Simulation summary

Q: What does DFT-r2SCAN give for SnIrS in P2_1/c, monoclinic (300 K)?
A: The frequency below which phonons contribute 50% of κL in 100 nm grains is 67 cm^-1 and the frequency below which phonons contribute 90% of κL in 100 nm grains is 111 cm^-1.

Task: estimate the DFT-r2SCAN result for Ag6IrF12 in R-3, rhombohedral.
Answer: √⟨u_c²⟩ of Ag at 298 K 0.140 Å, square root of the mean-square displacement (MSD) of Ag along an axis normal to c at 298 K 0.142 Å, √⟨u_c²⟩ of Ir at 298 K 0.114 Å, square root of the mean-square displacement (MSD) of Ir along an axis normal to c at 298 K 0.116 Å, √⟨u_c²⟩ of F at 298 K 0.170 Å and square root of the mean-square displacement (MSD) of F along an axis normal to c at 298 K 0.171 Å